{"formula": "Ge2Si", "sg": "Pmn21", "case": "-4.5% uniaxial strain along [001]", "xc": "DFT (LDA)", "theoretical band gap [eV]": 0.00}